Simulation summary

[r²SCAN] LiOsWO6 in P-31c: largest atomic magnetic moment = 1.10 μ_B, magnetisation μ_0M = 0.00 T, magnetic energy difference ΔE = E_other − E_FM (lowest-energy other order) = -190.8 meV per magnetic atom
[r2SCAN+U] Ba2CrOsO6 in Fm-3m: largest atomic magnetic moment = 2.34 μ_B, magnetisation μ_0M = 0.00 T, magnetic energy difference ΔE = E_other − E_FM (lowest-energy other order) = -246 meV per magnetic atom
[PBE] Fe2O2(CO3) in Cmm2: largest atomic magnetic moment = 3.12 μ_B, magnetisation μ_0M = 0.00 T, magnetic energy difference ΔE = E_other − E_FM (lowest-energy other order) = -666 meV per magnetic atom
[PBE+U] FeSbOF6 in Cc: largest atomic magnetic moment = 3.95 μ_B, magnetisation μ_0M = 0.00 T, magnetic energy difference ΔE = E_other − E_FM (lowest-energy other order) = -24 meV per magnetic atom
[HSE06+D3] α-Fe2O3: largest atomic magnetic moment = 3.92 μ_B, magnetisation μ_0M = 0.00 T, magnetic energy difference ΔE = E_other − E_FM (lowest-energy other order) = -256 meV per magnetic atom [expt.: ordered moment 4.9 μB (α, for Fe), saturation magnetisation 0.00314 T (α (hematite, corundum type), weak moment of canted antiferromagnet)]
[r2SCAN+U] CsVF3 in P6_3/mmc: largest atomic magnetic moment = 2.26 μ_B, magnetisation μ_0M = 0.00 T, magnetic energy difference ΔE = E_other − E_FM (lowest-energy other order) = -53.5 meV per magnetic atom
[r2SCAN+U] Na2Mn3Cl8 in R-3m (remark: the magnetic order is undecided): largest atomic magnetic moment = 4.51 μ_B, magnetisation μ_0M = 0.00 T, magnetic energy difference ΔE = E_other − E_FM (lowest-energy other order) = 0.0 meV per magnetic atom
[r²SCAN] NpPt2Ge2 in Cmce: largest atomic magnetic moment = 3.81 μ_B, magnetisation μ_0M = 0.00 T, unsigned degree of spin polarisation at E_F = 0.0 %, magnetic energy difference ΔE = E_other − E_FM (lowest-energy other order) = -191 meV per magnetic atom
[r2SCAN+U] Li2MoO3 in P-1: largest atomic magnetic moment = 1.02 μ_B, magnetisation μ_0M = 0.00 T, magnetic energy difference ΔE = E_other − E_FM (lowest-energy other order) = -110 meV per magnetic atom
[HSE06] Cs2KTiF6 in I4/mmm: largest atomic magnetic moment = 0.71 μ_B, magnetisation μ_0M = 0.06 T, magnetic energy difference ΔE = E_other − E_FM (lowest-energy other order) = 0.0 meV per magnetic atom
[r2SCAN+U] Co3Fe9O16 in P2: largest atomic magnetic moment = 3.95 μ_B, magnetisation μ_0M = 0.51 T, magnetic energy difference ΔE = E_other − E_FM (lowest-energy other order) = -204 meV per magnetic atom
[PBE] Sc2Te in P-3m1: largest atomic magnetic moment = 0.28 μ_B, magnetisation μ_0M = 0.16 T, unsigned degree of spin polarisation at E_F = 33 %, magnetic energy difference ΔE = E_other − E_FM (lowest-energy other order) = 1 meV per magnetic atom
[r²SCAN] Ba3Mn4Pb2Bi2 in I4/mmm: largest atomic magnetic moment = 4.32 μ_B, magnetisation μ_0M = 0.00 T, unsigned degree of spin polarisation at E_F = 0.0 %, magnetic energy difference ΔE = E_other − E_FM (lowest-energy other order) = -180 meV per magnetic atom
[r²SCAN] CoNiPt2 in P4/mmm: largest atomic magnetic moment = 2.22 μ_B, magnetisation μ_0M = 0.83 T, unsigned degree of spin polarisation at E_F = 59 %, magnetic energy difference ΔE = E_other − E_FM (lowest-energy other order) = 44 meV per magnetic atom
[r2SCAN+rVV10] LiCuO2 in Fd-3m: largest atomic magnetic moment = 1.02 μ_B, magnetisation μ_0M = 0.69 T, magnetic energy difference ΔE = E_other − E_FM (lowest-energy other order) = 18.8 meV per magnetic atom
[PBE] BaTiO2F in P4/mmm: largest atomic magnetic moment = 0.64 μ_B, magnetisation μ_0M = 0.00 T, unsigned degree of spin polarisation at E_F = 0.0 %, magnetic energy difference ΔE = E_other − E_FM (lowest-energy other order) = -27 meV per magnetic atom